Calculated properties

N vacancy with added OH near the interface of Si3N4 on the polar faces of GaN, 1.4 Å into the GaN from interface 1, the Ga face, (0001), of GaN against Si3N4 by r2SCAN (remark: one site in one model; the passivant doesn't stay bonded at the defect; this method missed its lab check) => N-H bond distance, charge state +2 1.015 Å, harmonic ν(N-H) at charge state +2 3491 cm-1, anharmonic N-H stretch vibration wavenumber, q = +2 3338 cm-1, harmonic ν(N-D) at q = +2 2551 cm-1, anharmonic stretch wavenumber of the N-D bond, charge +2 2468 cm-1
near-interface Si dangling bond (Si_3 back-bonds) with added NH2, HfO2 on Si(001), 0.7 Å into the Si from interface 2, the lower (001) face of Si against HfO2 by r2SCAN (remark: one site in one model; the passivant also bonds to other atoms; its depth differs with its charge; this method missed its lab check) => N-H bond distance, charge state 0 1.023 Å, harmonic ν(N-H) at charge state 0 3415 cm-1, anharmonic N-H stretch vibration wavenumber, q = 0 3265 cm-1, harmonic ν(N-D) at q = 0 2495 cm-1, anharmonic stretch wavenumber of the N-D bond, charge 0 2415 cm-1
V_O+NH defect near the interface of a GeO2 layer on Ge(001), 0.4 Å into the amorphous GeO2 from interface 1 by r2SCAN (remark: one site in one model; this method missed its lab check) => N-H bond distance, charge state 0 1.018 Å, harmonic ν(N-H) at charge state 0 3473 cm-1, anharmonic N-H stretch vibration wavenumber, q = 0 3326 cm-1, harmonic ν(N-D) at q = 0 2538 cm-1, anharmonic stretch wavenumber of the N-D bond, charge 0 2459 cm-1